DFT results

tetragonal barium lanthanum cobalt oxide (BaLaCo₂O₆) (space group P4/mmm), (001)-plane biaxial strain: -2% | MACE-MPA-0 (machine-learned potential) | atomic volume: 12.1 Å^3/atom
tetragonal ordered Cs₀.₅K₀.₅Br₀.₅I₀.₅ (space group P4mm), (100)-plane biaxial strain: +1% | PBEsol | atomic volume: 47.2 Å^3/atom